Computed values

## (001)-oriented freestanding β-Ga2O3 (C2/m) film 6 cation layers thick, Cl-substituted ending, 1 times 2 Cl in place of one O, per face per 37 Å² cell, 2×1, hkl relative to a 12.2 Å × 3.0 Å × 5.8 Å cell
r2SCAN+rVV10 results
remark: not checked against measurements; rough
E(triplet) − E(singlet): 4.0 eV